DFT results

When MnFe2 (C2/m) is calculated with rSCAN (remark: doubtful: it includes the strain energy of another functional's geometry), the formation energy is 0.29 eV/atom. When ordered PbZr₀.₅Ti₀.₅O₃ (Pmm2) is calculated with revPBE (remark: doubtful: it includes the strain energy of another functional's geometry), the formation energy is -2.25 eV/atom. When ζ′-Au₅Sn is calculated with PET-OMAD-S (machine-learned potential), the formation energy is -0.05 eV/atom. As measured, Au5Sn (R32) has a formation enthalpy of -34.8 kJ/mol (ζ′, hcp). When Ga₅AlPSb₅ (Cm) is calculated with SevenNet-0 (machine-learned potential), the formation energy is -0.17 eV/atom. We ran optB88-vdW on Ti₄SiAl₃ (Cmmm) (remark: doubtful: it includes the strain energy of another functional's geometry) and found that its formation energy is -0.45 eV/atom. When In₂AlAsSb₂ (Pm) is calculated with PET-MAD-S 1.6 (machine-learned potential), the formation energy is -0.28 eV/atom. When SnGe9 (Imm2) is calculated with PBEsol, the formation energy is 0.02 eV/atom. When TaVO5 (I4mm) is calculated with PBEsol, the formation energy is -2.42 eV/atom. We ran r2SCAN on CoSi (P63/mmc) (started as wurtzite) and found that its formation energy is 0.23 eV/atom. In experiments on CoSi (P213), the formation enthalpy is -100.4 kJ/mol (298 K). We ran PBEsol on Ag2CeAs2 (P-3m1) (remark: doubtful: it includes the strain energy of another functional's geometry) and found that its formation energy is -0.56 eV/atom. We ran PBEsol on Li₂TaAsO₆ (R3) (remark: doubtful: it includes the strain energy of another functional's geometry) and found that its formation energy is -2.19 eV/atom. When Pb2GeSn (P-4m2) is calculated with MACE-MPA-0 (machine-learned potential), the formation energy is 0.23 eV/atom. When Hg2MnAs2O9 (I4cm) is calculated with PBE+U, the formation energy is -1.25 eV/atom. We ran PBEsol on Mg₃Zn₄O₇ (R3m) (ordered R3m structure with 14% unlike-atom pairs) (remark: doubtful: it includes the strain energy of another functional's geometry) and found that its formation energy is -1.90 eV/atom. When ordered Ga₀.₈Al₀.₂As (Cm) is calculated with PET-OMat-S+D3(BJ) (machine-learned potential), the formation energy is -0.31 eV/atom. When a two-dimensional (2D) nanosheet of Mo₂VS₄Se₂ is calculated with PET-OMat-S (machine-learned potential), the formation energy is -0.83 eV/atom.